Task: estimate the PET-MAD-S 1.6 (machine-learned potential) result for rhombohedral Sc₂PbSnO₆ (scandium lead tin oxide) (R-3, No. 148) (remark: without LO-TO splitting).
Answer: highest phonon wavenumber at q = 0 (without LO–TO splitting) 692 1/cm

Q: What does DFT-HSE06 give for Cu2Ag2Zn (I4/mmm) (on the lattice of Pd2Ag2Zn) (remark: without LO-TO splitting)?
A: The highest phonon wavenumber at q = 0 (without LO–TO splitting) is 171 1/cm.

Q: What does DFT-r2SCAN give for In7P6Sb (R3m) (+1.5% shear strain between [1-100] and [11-20]) (remark: without LO-TO splitting)?
A: The highest phonon wavenumber at q = 0 (without LO–TO splitting) is 329 1/cm.

Q: What does DFT-PBEsol give for hexagonal As1 C2 Hf4 Si1 (P-6m2, No. 187) (remark: without LO-TO splitting)?
A: The highest phonon wavenumber at q = 0 (without LO–TO splitting) is 573 1/cm.